First-principles data

HSE06 run on O_i near the SiO2/Si(001) interface in model 3, depth 0.1 Å in Si (interface 1), bonded to 2 Si in charge state 0 and to 2 Si in charge state -2 (remark: one site in one model; one charge is only metastable; its rebonding leaves an atom further out short of a bond; this method missed its lab check) finished: transition level above valence band of amorphous SiO2 (0/-2) = 5.88 eV, transition level below conduction band of amorphous SiO2 (0/-2) = 1.59 eV
HSE06 run on interstitial O near the interface of SiO2 on Si0.5Ge0.5(001) strained to Si, 0.8 Å into the Si0.5Ge0.5 from interface 2, 2 Si neighbours at charge 0, 2 Si at charge -2 (remark: one site in one model; one charge is only metastable; its rebonding leaves an atom further out short of a bond; not converged with the cell's size; its depth differs with its charge; this method missed its lab check) finished: transition level above valence band of amorphous SiO2 (0/-2) = 6.37 eV, transition level below conduction band of amorphous SiO2 (0/-2) = 1.10 eV